DFT results

Ta at the hcp Ru Σ13 (31-40)[0001] symmetric tilt boundary, one segregated atom for every 0.83 nm² of boundary; RPBE (remark: only its sign in r2SCAN was checked against measurements; the host has moments that may be an artifact); solute-induced change in the work of separation per solute atom in the Rice-Wang model, lowest-energy site on either fracture surface (negative = embrittling) 0.39 eV
amorphous In2O3, O atom (of those within 4 Å) whose 1s level changes most at an O vacancy (charge 0); r²SCAN with half a core hole (remark: such values missed their lab check; a learned potential made the glass; most sites may ionize in a larger cell; some sites aren't minima in HSE06; some sites include a lasting rearrangement of the glass); shift in the centre of gravity of the O K-edge absorption with respect to the same atom in the absence of the defect, mean across 12 sites -0.12 eV; O K-edge absorption centroid shift relative to the same atom without the defect, minimum over 12 sites -0.55 eV; change in centroid energy of an atom's O K-edge absorption on introducing the defect, highest of 12 sites 0.46 eV; 1σ scatter of the O K-edge XAS center-of-gravity shift over 12 sites 0.27 eV; shift of the centroid of the O K-edge absorption (relative to the same atom without the defect, mean over the 5 sites where it's bonded to 3 In) -0.18 eV; shift of the centroid of the O K-edge absorption (relative to the same atom without the defect, mean over the 7 sites where it's bonded to 4 In) -0.08 eV
gas-phase dissociative electron attachment e⁻ + SiCl(OMe)3 → SiCl(OMe)2⁻ + OCH3; r²SCAN-D4//ωB97X-D3(BJ) (remark: not checked against measurements); thermochemical onset at 0 K 3.06 eV
hydroxylated (001) surface of anatase TiO2, bearing 4.7 terminal OH groups per square nanometre, reaction O-H* + O-TiCl3* → (O)2TiCl2* + HCl (later ligand exchange; following O-H* + TiCl4 → O-TiCl3* + HCl; the grafted Ti is bonded to one O and one OH of the surface), 1.28 nm² surface cell; RPBE//r²SCAN+rVV10 (remark: not checked against measurements); ΔE_rxn (separated products) -0.58 eV; ΔE_rxn (adsorbed products, before desorption) -0.50 eV; desorption energy of the gaseous product -0.08 eV
short-circuited Mo(110)/Hf0.5Zr0.5O2(001)/Mo(110) capacitor with a polar Pca2_1 film, 8 cation planes thick, ordered alloy, bcc Mo strained to fit the film, abrupt single-domain model, polarization counted from cubic fluorite, with Ta in place of all the outermost cations and 1/2 O added for each outermost cation at its top interface, polarized away from the top interface, at the interface that the polarization points toward; r²SCAN+rVV10 (remark: not checked against measurements; the film reconstructed here); O(film)–Mo(electrode) contacts per unit interface area 12.6 per nm²; d_min(O_film–Mo_electrode) 2.09 angstrom; average length of interfacial contacts between O atoms of the film and Mo atoms of the electrode 2.19 angstrom; Zr(film)–Mo(electrode) contacts per unit interface area 13.9 per nm²; d_min(Zr_film–Mo_electrode) 2.79 angstrom; average length of interfacial contacts between Zr atoms of the film and Mo atoms of the electrode 3.17 angstrom
low-density amorphous InGaZnO4 (5.53 g/cm³), O atom (bonded to 1 Ga and 2 Zn; 2.82 Å from the defect) at an O vacancy holding two H (charge 0; as two H on metals; the missing O was bonded to 1 Ga and 2 Zn; nearest metals Zn at 1.7 Å, Ga at 2.2 Å, Zn at 2.6 Å, Zn at 3.3 Å and Ga at 3.7 Å); r2SCAN (remark: not checked against measurements; a learned potential made the glass; includes a lasting rearrangement of the glass; with the core hole its sign may differ); initial-state O 1s core-level binding energy shift relative to the O average in the defect-free film -0.22 eV; O 1s binding energy shift in the initial-state approximation, relative to the same atom without the defect -0.57 eV
clean Si(001)-(2×1) surface, band of the bend of GeH bonded to Ge and two Si (2 modes per cell) at the reacting site after the step SiH2Cl2(g) → SiHCl2* + H* (at the two atoms of one dimer (bare Ge and bare Ge)), cell area 2.4 nm²; PBEsol (remark: the product may have lower forms); harmonic freq. (intensity-weighted avg.) 533 cm⁻¹
interstitial nitrogen impurity at the Σ9 (114)[1-10] symmetric tilt grain boundary in body-centred cubic molybdenum, 36-site bicrystal, 4.5 Å wide at its narrowest, GBs every 14 Å, one N atom per 0.21 nm² of GB, strained along the GB normal at 0 K with lateral lattice constants fixed, ε = 0 at the pristine bicrystal length, positive = tensile; RPBE; normal stress under 12% tensile strain 18.7 GPa
gas-phase reaction Pd(dmae)2 → Pd(dmae) + dmae, dmae: 2-dimethylaminoethoxo; a collision-limit estimate on PBE0-D3(BJ) (remark: not checked against measurements); log10 k∞ (s⁻¹), upper bound, 200 °C -18.7; log10 k∞ (s⁻¹), upper bound, 300 °C -11.4; log10 k∞ (s⁻¹), upper bound, 400 °C -6.4
Ge(111), with one H on each top Ge atom, etch step (*Ge)3GeH + H2O(g) + H2O(g) → (*Ge)3Ge(OH) + H2(g) + H2O(g) (H2O replacing H, with a second H2O as the proton's relay), 1.25 nm² cell; r²SCAN+rVV10 (remark: not checked against measurements); coadsorption energy E_coads of both reactant molecules (negative = bound) -0.54 eV; ΣE(isolated products) − ΣE(isolated reactants) -0.03 eV; energy of reaction from infinitely separated reactants to surface-bound products prior to desorption -0.42 eV; energy change on desorption of both gaseous product molecules 0.39 eV
Co (cobalt metal) in P63/mmc, (0001) cleavage through a layer of substitutional Mo on Co sites, 4.78 Mo atoms/nm² (1 per 4 primitive surface cells), charge-neutral supercell, cleaved between atomic layers 1.98 Å apart; PBEsol; unrelaxed separation energy at an opening displacement of 0.25 Å 0.410 J/m^2; unrelaxed separation energy at an opening displacement of 0.45 Å 1.072 J/m^2; unrelaxed separation energy at an opening displacement of 0.55 Å 1.438 J/m^2; unrelaxed separation energy at an opening displacement of 0.65 Å 1.802 J/m^2; unrelaxed separation energy at an opening displacement of 0.9 Å 2.659 J/m^2; unrelaxed separation energy at an opening displacement of 1.4 Å 3.928 J/m^2
C (carbon) in Fd-3m, Al on a lattice site (AlC), q = -1, defect density 1×10²⁰ cm⁻³, without phonon-carrier scattering; HSE06 (partly with r²SCAN force constants) + T-matrix and Boltzmann transport (remark: the same calculation in r2SCAN missed its lab check on dopants that give free carriers); κL at 200 K 1830 W m-1 K-1; κL at 400 K 648 W m-1 K-1; κL at 600 K 505 W m-1 K-1
CH2CCH* dissociation to CH2CC* + H* at the (211) surface of iridium; harmonic transition-state theory on r²SCAN+rVV10//rev-vdW-DF2 (remark: the same calculation in rev-vdW-DF2 missed its lab check on barriers); log10(k1/s⁻¹), forward step, T = 200 °C 9.5; log10(k1/s⁻¹), forward step, T = 300 °C 10.2; log10(k1/s⁻¹), forward step, T = 400 °C 10.7; log10 of the backward rate constant in site⁻¹ s⁻¹ at 300 °C and unit coverages 4.8
unsupported 6-cation-layer Hf0.5Zr0.5O2 (100) slab cleaved from the antipolar Pbca phase, indexed on a 10.0 × 5.2 × 5.1 Å cell, Hf and Zr in alternate planes, in-plane lattice relaxed, with areas as cut, bare; r²SCAN+rVV10 (remark: not checked against measurements); average bond length d_avg of surface O coordinated to 2 metal atoms 1.98 angstrom; mean Bader charge of 2-coordinate oxygen at the surface -1.22 e; average bond length d_avg of surface O coordinated to 4 metal atoms 2.22 angstrom; mean Bader charge of 4-coordinate oxygen at the surface -1.37 e
an isolated pair of neutral H and Ir atoms, lowest electronic state found, relative to the separate atoms; scalar-relativistic ωB97M-V (remark: not checked against measurements; lacks spin-orbit coupling, which matters here); interaction energy at a separation of 1 Å 4.890 eV; interaction energy at a separation of 1.1 Å 1.143 eV; interaction energy at a separation of 1.2 Å -1.068 eV; interaction energy at a separation of 1.3 Å -2.308 eV
TiN(100) (clean surface), Si atom (bonded to N and 3 C) of intact adsorbed trimethyl(pyrrolidino)silane, adsorbed at an areal density of 0.86/nm²; RPBE ΔSCF on r²SCAN+rVV10 geometries (remark: its lab check passed, but had no case like this; the hole is probably overscreened in this small cell); Si 2p3/2 BE (vs. EF, one-point calibration to experiment) 102.36 eV